Computed values

Na2ThUN4 (P2/m) by DFT-r2SCAN -> density of states effective mass for electrons 6.2 m0, 300 K effective density of conduction-band states NC 3.9e+20 cm⁻³, energy difference between the first and second conduction bands 0.26 eV, valence-band hole effective mass 1.2 m0, density of states effective mass of holes 1.8 m0, valence band effective density of states Nv at 300 K 6e+19 cm⁻³